1. intermetallic Ti₆Zn₂AlIn₃ in I4mm, no. 107: HSE12s electronic density of states near the Fermi level (within about 0.4 eV) 0.629 states/eV per atom, ΔH_mix relative to Ti₃ZnAl₂ (P4/mmm) and Ti₃ZnIn₂ (P4/mmm) 6.368 meV per atom
2. magnesium cadmium zinc sulfide (Mg₂CdZn₂S₅) in I4̄m2, no. 119: DFT-LDA (remark: without LO-TO splitting) highest phonon wavenumber at q = 0 (without LO–TO splitting) 421 cm^-1
3. LaRu2SiAs in I4mm, +1% biaxial strain in the (001) plane: LAK electronic density of states near the Fermi level (within about 0.2 eV) 0.405 states/eV per atom, strain energy E_s 3.255 meV per atom, average in-plane stress (tensile positive) 2.866 GPa
4. intermetallic TiAgGa in P4/nmm, no. 129: DFT (PBEsol) (remark: without LO-TO splitting) highest phonon wavenumber at q = 0 (without LO–TO splitting) 244 cm^-1
5. ordered Mg₀.₅Zn₀.₅O in P4/mmm, no. 123, 1/1 superlattice: HSE06 hybrid DFT calculated band-gap energy 3.45 eV; vs observed: Mg0.5Zn0.5O (alloy): band gap = 4.5 eV (film, metastable solid solution)
6. indium silver antimonide (InAg₂Sb) in R3̄m, no. 166: r2SCAN+rVV10 volume per atom 22.0 Å³ per atom
7. Rh2In2Sn in P-3m1: SevenNet-l3i5 (machine-learned potential) (remark: without LO-TO splitting) highest phonon wavenumber at q = 0 (without LO–TO splitting) 166 cm^-1
8. Al₂PBi in I4̄2d, no. 122: r2SCAN+D3(BJ) (remark: doubtful) average electron effective mass 0.32 m_e